Simulation summary

We ran HSE06 on the oxygen vacancy with added nitrogen near the interface between HfO2 and (001) silicon (0.3 Å into the amorphous HfO2 from interface 1, the upper (001) face of Si against HfO2) (remark: one site in one model; the defect moves or rebonds away from this site; a nearby site is lower; includes a wider rearrangement of the stack; not checked against measurements) and found that its binding energy (positive if bound) relative to a free N atom (Fermi level at the VBM of Si) is 7.32 eV and its binding energy (positive if bound) relative to a free N atom (Fermi level at mid-gap of Si) is 6.75 eV. When Zn/Zr co-substituted wurtzite GaN with cation-site fractions of 12.5% Zn and 12.5% Zr (zero external stress, random alloy modelled by one Ga36Zn6Zr6N48 SQS) is calculated with r2SCAN+rVV10 (remark: this method missed its lab check), the optical permittivity perpendicular to c is 5.93 and the optical permittivity along c is 6.16. We ran PBE0-D3(BJ)//ωB97X-D3(BJ) on the gas-phase dissociative electron attachment e⁻ + SiH2(OEt) → SiH2⁻ + OEt (remark: not checked against measurements; a structure keeps a stray imaginary mode) and found that its thermochemical threshold energy at 0 K is 2.46 eV. We ran HISS on Tc on Ga's site in InGaZnO4 [P2/m] (with its cations ordered, net spin 1 μB at charge +3 and 2 μB at charge +2) (remark: such values missed their lab check) and found that its emission width at 0 K (electron capture at charge +3) is 0.53 eV. We ran r2SCAN+rVV10 on 5-layer MoS2 with AbA BaB AcA CbC BcB stacking (stacking written from the bottom layer up, anion sites capitalized) and found that its spacing between the facing atomic planes of layers 1 and 2 (from the bottom) is 3.118 Å, its spacing between the facing atomic planes of layers 2 and 3 (from the bottom) is 3.090 Å, its spacing between the facing atomic planes of layers 3 and 4 (from the bottom) is 3.090 Å and its spacing between the facing atomic planes of layers 4 and 5 (from the bottom) is 3.116 Å. When the aqueous GeF3-OSiH3 + H3PO4 reaction (Ge–O cleavage, SiGe oxide cluster model) (plus 3 explicit H2O, etchant conc. 1 M, proceeding associatively) is calculated with r2SCAN-D4/SMD//B3LYP-D4 (remark: this method missed its lab check), the Gibbs energy of the fifth transition state relative to the separated reactants (Ge-O breaks, 25 °C) is -9.6 kJ/mol and the Gibbs energy of the product complex relative to the separated reactants (25 °C) is -29.8 kJ/mol. When N on O's site in amorphous In-Ga-Zn oxide (In:Ga:Zn = 2:3:1) (at an O site originally bonded to Ga at 1.87 Å, In at 2.12 Å, In at 2.14 Å, Fermi level at the conduction band minimum, against ½N2 and ½O2) is calculated with HSE06 (relaxed in HSE06) (remark: a learned potential made the glass; not checked against measurements, and a related check on crystals missed; one site in one model), the formation energy (charge +1) is 5.25 eV, the formation energy (charge 0) is 4.62 eV and the formation energy (charge -1) is 3.78 eV. When CH3N(a) → CH3(a) + N(a) on the Si-terminated (112) face of the tetragonal polymorph of WSi2 is calculated with rev-vdW-DF2 (remark: this method missed its lab check), the activation barrier from the adsorbed reactant is 1.97 eV. When Rh in an interstitial position in alpha-GaN (total spin moment of 1 μB in the +2 charge state and 2 μB in the +1 charge state) is calculated with r2SCAN + one-dimensional multiphonon theory with HSE06 coupling (remark: from an extrapolated curve; such values missed their lab check badly, and real capture can be far faster), the direct multiphonon capture cross-section at 300 K (hole capture at charge +1) is 1.4e-17 cm². We ran PBEsol on Pt at the coincidence interface of Cu(111) with N-terminated TiN(111) (one solute atom per 0.66 nm², matched at 4:3 surface cells, rotated by 30°, TiN strained by -2.4% and -2.4%) (remark: not checked against measurements; an idealized interface, with no sites tried inside the TiN) and found that its segregation energy from a substitutional site in bulk Cu (negative if bound) (most stable site) is -0.01 eV. When the pre-reactive complex for the oxidative addition reaction RhCl(CO)2 + CH4 → RhH(CH3)Cl(CO)2 in the gas phase (spin singlet) is calculated with PW6B95-D3(BJ)//ωB97X-D3(BJ) (remark: not checked against measurements), the enthalpy at 298 K relative to the separated reactants is -36.2 kJ/mol. We ran HSE06 on H_i in a-Ga2O3 (sample #4 (180 atoms), Fermi level at the CBM, relative to ½H2) (remark: a learned potential made the glass; not checked against measurements) and found that its formation energy at the most stable site (charge +1) is -0.07 eV and its formation energy at the most stable site (charge -1, counting only the hydride at -1) is -0.21 eV. When Zr-site Ga in monoclinic ZrO2 [P21/c, no. 14] (defect charge -1, concentration 1e20 cm⁻³, carrier-phonon scattering not included) is calculated with r2SCAN + T-matrix and Boltzmann transport (remark: this method missed its lab check on dopants that give free carriers; the defect's scattering is probably a little low; the host's anharmonic force constants fit less well than usual), the mean phonon-defect scattering rate from the force-constant change alone (1.5 THz) is 2.0 ns⁻¹, the mean phonon-defect scattering rate from the force-constant change alone (2 THz) is 8.4 ns⁻¹, the mean phonon-defect scattering rate from the force-constant change alone (3 THz) is 91 ns⁻¹, the mean phonon-defect scattering rate from the force-constant change alone (4 THz) is 97 ns⁻¹, the mean phonon-defect scattering rate from the force-constant change alone (6 THz) is 84 ns⁻¹ and the mean phonon-defect scattering rate from the force-constant change alone (8 THz) is 120 ns⁻¹. When an O atom (bonded to 2 In and 1 Ga; 2.65 Å from the defect) at interstitial H (charge -1; as a hydroxyl; nearest metals Ga at 2.4 Å, In at 2.7 Å, In at 2.7 Å, In at 2.8 Å and In at 2.8 Å) in amorphous indium gallium zinc oxide with an atomic ratio of In:Ga:Zn = 2:1:1 is calculated with r²SCAN (remark: such values missed their lab check; a learned potential made the glass; metals trap two of the electrons, and in HSE06 such forms are almost never as stable as charge +1), the quadrupole coupling C_Q of ¹⁷O is 5.12 MHz and the field-gradient asymmetry η is 0.73. When the process HCl + Si(NH2)3(N(SiH3)2) → SiCl(NH2)3 + SiH3(NHSiH3) in the aqueous phase (un-ionized molecules at 1 M in pure water, without explicit solvation) is calculated with LC-ωPBE-D3(BJ)/SMD//B3LYP-D4 (remark: checked against only a few measurements), the Gibbs energy of reaction at 25 °C is -40.6 kJ/mol. We ran detailed balance with unit sticking on rev-vdW-DF2 on cyclo-C(CHCH2)CHCHCHCHCH_ads at the Mo(111) surface (remark: this method missed its lab check on binding energies) and found that its log10 of the desorption rate constant in s⁻¹ (200 °C) is -15.4, its log10 of the desorption rate constant in s⁻¹ (300 °C) is -9.3 and its log10 of the desorption rate constant in s⁻¹ (400 °C) is -5.2.